compound & symmetry & case & functional & remark & result \\
\hline
Sc_ad on Al/Sc-terminated L1_2-Al3Sc(211) & - & non-reconstructed surface, lowest-γ termination & RPBE & not checked against measurements; uses lower magnetic states in which it wasn't relaxed & effective formation energy (stoichiometric bulk reference, 300 °C) 1.29 eV \\
β-Si3N4(0001) with 6.0 NH2 and 6.0 NH per nm² & - & band of the symmetric N-H stretch of hydrogen-bonded NH2 bonded to Si (the higher in wavenumber of 2 such; 2 modes per cell) at the reacting site after the step N-MoF5* + N2H4 → N-MoF4(NHNH2)* + HF (earlier: MoF6 binds at N-H and loses F as HF; one surface proton had also moved), 1.5 nm² cell & r2SCAN+rVV10 & such values missed their lab check in r2SCAN+rVV10; the product may have lower forms & position of the band's lowest-lying mode in the harmonic approximation 3507 cm^-1; harmonic frequency ω of the band's highest-frequency mode 3529 cm^-1 \\
bare Ru(0001) slab & - & reaction [C6H15O3Si]* + HfCl4 → Cl* + [C6H15O3Si]HfCl3* at a full inhibitor layer of trimethoxy(propyl)silane (bound by Si(nPr)(OMe)3 → SiC6H15O3* + ½ H2; 1.9 per nm²), slab cell with a surface area of 1.57 nm² & r2SCAN+rVV10 & not checked against measurements; from a constrained structure, not a true saddle & E_TS relative to the separated reactants -0.60 eV; E_a from the adsorbed state 0.37 eV \\
SiH3F* → SiH2F* + H* step on a NbSi2(10-12) slab & - & - & non-spin-polarized r2SCAN+rVV10//rev-vdW-DF2 in VASP & the same calculation in rev-vdW-DF2 missed its lab check; these minima needn't be the lowest & forward energy barrier measured from the nearest reactant-side minimum along the reaction path 0.064 eV; reverse barrier from the local minimum just after the transition state 0.315 eV \\
the aqueous cleavage of the Sn-O bond of Sn(OH)3-OIn(OH)2(H2O) (a cluster model of an oxide of In, Ga, Zn or Sn, such as IGZO or ITO) by HF2⁻ & - & 3 further explicit waters, etchant at 1 mol/L, a path on which the metal first binds the new group & ωB97M-V/SMD//B3LYP-D4 & this method missed its lab check; the metal has fewer neighbors than in many solids, so may react far more easily than its film; the metal may hold too few waters; ωB97M-V's barriers on metals are below measured ones; forms with a further bridge, which can be much lower, were left out & Δ‡G at 25 °C (greatest increase from the reactants or any preceding local minimum) 54.1 kJ/mol; log10(k_Eyring/s⁻¹) per bond at 25 °C with 1 mol/L etchant 3.3 \\
melt-quenched amorphous InGaZnO4 (quench rate 270 K/ps) & - & O atom (bonded to 1 In, 1 Ga and 1 Zn at 1.84 to 2.11 Å), defect-free quenched configuration #1 & LAK on r2SCAN geometries & such values missed their lab check; a learned potential made the glass & ¹⁷O NMR quadrupolar coupling parameter C_Q -4.09 MHz \\
p(2×2) asymmetric-dimer reconstruction of clean Si(100) & - & N atom (in C9H24HfN3; bonded to 2 C and Hf; one of 2 alike) of the adsorbed product of the step Hf(NEtMe)4 → Hf(NEtMe)3* + NEtMe*, at a coverage of 0.85/nm² & HSE06 ΔSCF on r2SCAN+rVV10 geometries & not checked against measurements; the product may have lower forms & binding-energy offset of the N 1s photoemission line from that of N bonded to one Hf and 2 C in Hf(NMeEt)4 gas 0.64 eV \\
wolfram (W) & #229 & foreign Cu atom on the (110) crystal face, Cu line density of one atom per 8.2 Å of ledge, unreconstructed vicinal (5 4 -1) face with ledges along [1-11] and terraces 11.6 Å across & r2SCAN+rVV10 on rescaled PBEsol geometries & not checked against measurements & step binding energy (most stable step site vs. most stable terrace site, positive if the step is favored) 0.54 eV; shift in step-edge energy per unit length for terrace-to-step transfer of copper -65 meV/Å; log₁₀(θ_step/θ_terrace) for the most favorable step and terrace sites in the dilute Boltzmann limit at 25 °C 9.1; log₁₀(θ_step/θ_terrace) for the most favorable step and terrace sites in the dilute Boltzmann limit at 200 °C 5.7; log₁₀(θ_step/θ_terrace) for the most favorable step and terrace sites in the dilute Boltzmann limit at 400 °C 4.0 \\
amorphous In-Ga-Zn-O (In:Ga:Zn = 2:2:1) & - & O atom (neighbours Ga at 1.86 Å (which has 4 O), Ga at 1.88 Å (4 O), In at 2.18 Å (5 O)), defect-free quenched configuration #6 & r²SCAN & not checked against measurements; a learned potential made the glass & initial-state contribution to the O 1s binding energy shift from the average over O atoms in the defect-free film 0.08 eV \\
neutral Y atom interacting with a neutral Ba atom in vacuum & - & state: lowest found, energy reference: free atoms & scalar-relativistic PBE0 & not checked against measurements & energy relative to the separated atoms at R = 0.8 Å 631.0 eV; energy relative to the separated atoms at R = 0.9 Å 408.1 eV; energy relative to the separated atoms at R = 1 Å 274.6 eV; energy relative to the separated atoms at R = 1.1 Å 188.6 eV; energy relative to the separated atoms at R = 1.2 Å 130.8 eV; energy relative to the separated atoms at R = 1.3 Å 91.14 eV \\
reaction Si3H8* → SiH3SiH2* + SiH3* on Si-terminated tetragonal MoSi2(112) precovered with 16.9 Si per nm² & - & lateral cell area: 1.24 nm² & optB88-vdW//rev-vdW-DF2 & the same calculation in rev-vdW-DF2 missed its lab check on clean surfaces' barriers; the surface itself rearranges; the layer rearranges into a lower form than its reference; the layer has a lower arrangement that the search missed; counts from the reactant's rearranged layer & activation energy (E_a) relative to the adsorbed reactant state 0.85 eV; reverse barrier height, E_b,rev, from products at infinite separation on the surface 2.22 eV \\
dissociation step acacH(ad) → acac(ad) + H(ad) on the Ir(211) facet & - & Hacac: acetylacetone (enol), acac: acetylacetonate & harmonic transition-state theory on RPBE//rev-vdW-DF2 & - & log10 k_f(200 °C) in s⁻¹ 6.7; log10 k_f(300 °C) in s⁻¹ 7.9; log10 k_f(400 °C) in s⁻¹ 8.7; log10(k_rev/s⁻¹) at 300 °C, per site at unit coverages 0.5; reactive sticking coefficient at 300 °C (log10) -4.5 \\
hexagonal germanium(IV) oxide & - & substitutional boron on the germanium site (B(Ge)), charge +1, spin 1, about C1 symmetry, nucleus: O with 1 B at 1.38 Å and 1 Ge at 1.76 Å, 2.38 Å from the atom with the most spin & DD-PBE0 on HSE06 geometries & a lower, rearranged state exists & ¹⁷O isotropic hyperfine coupling constant -5.23 MHz; anisotropic ¹⁷O hyperfine coupling constant b (A∥ = a + 2b) 2.30 MHz; ¹⁷O nuclear quadrupole coupling e²Qq/h -7.47 MHz; Voronoi atomic spin population ρ 0.052 electrons \\
N at the Σ5 (310)[001] symmetric tilt grain boundary in bcc Mo & - & interstitial, 3.19 solute atoms per nm² & PBEsol + Landauer transport & the same calculation in r2SCAN missed its lab check on pure metals' clean boundaries & solute-induced increase in specific grain boundary resistance 0.327 fΩ m²; AR 0.964 fΩ m²; mean probability of electron backscattering at the interface 55.0 %; Landauer conductance per unit area 0.5702 ×10¹⁵ S/m² \\
oxygen-deficient tetragonal Hf0.75Zr0.25O2 (P42/nmc), 3.12% of O sites vacant with no charge compensation & - & relaxed lattice parameters and positions (zero stress), one Hf24Zr8O62 SQS, no configurational averaging & r2SCAN+rVV10 & not checked against measurements & mean high-frequency relative permittivity 5.24 \\
Hf2Rh & #227 & r²SCAN geometry & LAK + Boltzmann transport with a constant mean free path & the same calculation in r2SCAN missed its lab check; the mean Hall coefficient's sign depends on the scattering that is assumed; may not be converged & effective carrier density derived from the magnitude of the averaged Hall coefficient at 295 K 27.6 ×10²² cm⁻³; μ_H/λ at 295 K (mean free path λ in nm) 0.101 cm2/V·s \\
Ge(100)-p(2×2) + 6.3 HF/nm², adsorbed on the bare buckled-dimer surface & - & A = 1.28 nm² per surface cell & r2SCAN+rVV10 & a rebuilt layer, which a real surface needn't reach; this method missed its lab check on level shifts & shift of the vacuum level from the unmodified surface, relative to the potential deep in the slab 0.82 eV \\
alpha-Al2O3 & R-3c & F on O's site, charge 0, spin 1/2, about C2 symmetry, nucleus: Al with 1 F at 1.78 Å and 5 O at 1.85 to 1.97 Å, 2.96 Å from the atom with the most spin, mean of 2 alike & DD-PBE0 on HSE06 geometries & this charge is never the stable one; the isotropic part lacks core polarization & ²⁷Al Fermi contact coupling A_iso 20.9 MHz; ²⁷Al anisotropic hyperfine constant b (A∥ = a + 2b) 1.70 MHz \\
rutile (titanium(IV) oxide) & - & copper in an interstitial position (Cu(i)), chemical potentials referenced to the elemental phases & rev-vdW-DF2 with HSE06 band edges & a lower state may be missing; not checked against measurements & midgap formation energy 0.94 eV; favoured charge state with the Fermi energy at the middle of the band gap 2 e \\
gaseous [AlMe2Cl]2 & - & name: chlorodimethylaluminium dimer & ωB97M-V//ωB97X-D3(BJ) & not checked against measurements & adiabatic electron affinity (rearranged anion) 0.28 eV \\
4H-SiC (P63mc) with Bi on 2.78% of the C sites (1.3×10²¹ cm⁻³) & - & periodic array of neutral dopants, site beside 4 Si (hexagonal), at the undoped r2SCAN lattice, site symmetry 3m, no spin-orbit coupling & r²SCAN & not checked against measurements; another form is close in energy, and other methods may prefer it; the valence band edge is ill-defined & computed mean energy of the second-lowest majority-spin impurity band in the gap (above the valence band edge) 0.63 eV; computed bottom of the second-lowest majority-spin impurity band in the gap (above the valence band edge) 0.25 eV; computed top of the second-lowest majority-spin impurity band in the gap (above the valence band edge) 0.920 eV; filling of the second-lowest majority-spin impurity band in the gap 100 %; share on Bi of the second-lowest majority-spin impurity band in the gap 30 %; contribution from atoms neighbouring the Bi impurity to the second-lowest-lying majority-spin defect band in the gap 15 % \\
P at the Σ3 (112)[1-10] symmetric tilt grain boundary in fcc Cu & - & substituting on the most compressed Cu site, one solute atom per 0.63 nm² & r²SCAN & this method missed its lab check & solute segregation energy, referenced to a substitutional site in bulk Cu (negative values favour segregation) -0.35 eV \\
chlorinated monoclinic HfO2(-111) surface at a Cl coverage of 9.2 nm⁻² & - & top Hf atom (originally bonded to 4 O and 3 Cl) carrying 2 dmae (the surface has 2 Cl fewer; dmae = 2-dimethylaminoethoxide), A = 1.31 nm² per surface cell & r2SCAN+rVV10 & includes the strain of a crowded layer & Bader atomic charge of Hf 2.59 e; total ligand charge by Bader partitioning -1.14 e; displacement of the Hf atom away from the surface 2.73 angstrom; shortest bond distance from the Hf atom to the surface 2.09 angstrom; remaining surface coordination of the Hf atom, ligands excluded 2 \\
neutral H atom interacting with a neutral Rh atom in vacuum & - & lowest-energy state found, classical scattering from the repulsive branch, as a function of c.m. collision energy & scalar-relativistic LDA & not checked against measurements & momentum transfer cross-section σ_mt at a collision energy of 100 eV 1.02 Å²; momentum transfer cross-section σ_mt at a collision energy of 300 eV 0.509 Å²; momentum transfer cross-section σ_mt at a collision energy of 1000 eV 0.181 Å²; momentum transfer cross-section σ_mt at a collision energy of 3000 eV 0.0577 Å² \\
α-cristobalite SiO2(101) with 4.9 single silanols per nm² & - & Cl atom (in C3H7Cl2Si; bonded to Si; accepting an H bond from O; one of 2 alike) of the adsorbed product of the step O-H* + Si(nPr)Cl3 → O-Si(nPr)Cl2* + HCl, coverage 0.61 per nm² & r2SCAN ΔSCF on r2SCAN+rVV10 geometries & not checked against measurements; the product may have lower forms & core-level Cl 2p3/2 binding-energy shift (relative to Cl bonded to Si in gaseous Si(nPr)Cl3) -0.39 eV; initial-state part of the Cl 2p3/2 shift (relative to Cl bonded to Si in gaseous Si(nPr)Cl3) 0.26 eV; final-state (screening) part of the Cl 2p3/2 shift (relative to Cl bonded to Si in gaseous Si(nPr)Cl3) -0.65 eV \\
an O vacancy holding two H in amorphous In-Ga oxide (In:Ga = 3:1) & - & mean over sites & r2SCAN + transition-state theory & a learned potential made the glass; not checked against measurements; in r2SCAN it would probably ionise first at some sites & log10 k_hop(100 °C) in s⁻¹, minimum-E_a H migration between metal cations, defect charge 0 3.1; log10 k_hop(250 °C) in s⁻¹, minimum-E_a H migration between metal cations, defect charge 0 6.0; log10 k_hop(400 °C) in s⁻¹, minimum-E_a H migration between metal cations, defect charge 0 7.6 \\
amorphous In-Ga-Zn oxide (In:Ga:Zn = 2:1:2) & - & O atom (bonded to 1 In and 3 Zn at 1.95 to 2.10 Å), defect-free, quenched sample 4 & LAK on r2SCAN geometries & such values missed their lab check; a learned potential made the glass & ¹⁷O NMR quadrupolar coupling parameter C_Q -1.93 MHz \\
NaCl-type GaN with 4.17% Mg and 4.17% Zr substitution on the cation sublattice & - & relaxed lattice parameters and positions (zero stress), one Ga44Mg2Zr2N48 SQS, no configurational averaging & r²SCAN & not checked against measurements & a-axis length 4.246 angstrom \\
EtNH2 adsorbed on Si0.5Ge0.5(100)-(2×1), with one H on each dimer atom & - & coverage 0.82 × 10¹⁴ cm⁻², molecular state & r2SCAN+rVV10 & not checked against measurements; one random arrangement of the alloy & binding energy to the surface (negative if bound) -0.33 eV \\
N2* → 2 N* on the Si-terminated (111) surface of NiSi2 & - & - & rev-vdW-DF2 & this method missed its lab check; the surface itself rearranges; a much lower path may exist & activation energy (E_a) relative to the adsorbed reactant state 2.72 eV; transition-state energy relative to the gas-phase reactant 2.62 eV \\
amorphous gallium-zinc oxide (2:1 Ga:Zn) & - & Zn atom (neighbours O at 1.86, 1.86 and 1.92 Å; H at 1.68 Å; nearest metal Zn at 3.08 Å; 1.68 Å from the defect) at interstitial H (charge 0; as H on metal; nearest metals Zn at 1.7 Å, Zn at 2.8 Å, Ga at 3.2 Å, Ga at 3.3 Å and Ga at 3.4 Å) & r²SCAN & a learned potential made the glass; this form is never the stable one in HSE06 & local s spin magnetization inside the PAW sphere -0.017 electrons; p contribution to the atom's net spin in its projector augmented-wave (PAW) sphere 0.032 electrons; local d spin magnetization in the PAW sphere 0.093 electrons \\
HfNi3 & #166 & r²SCAN geometry & r2SCAN + Boltzmann transport with a constant mean free path & not checked against measurements & Δρ_⊥/ρ_0 (orbital, averaged over three axes, Bλ = 100 T·nm) 1.1 %; Δρ_⊥/ρ_0 (orbital, averaged over three axes, Bλ = 1000 T·nm) 40 %; three-axis-averaged longitudinal orbital magnetoresistance at Bλ = 100 T·nm 0.49 %; three-axis-averaged longitudinal orbital magnetoresistance at Bλ = 1000 T·nm 12 % \\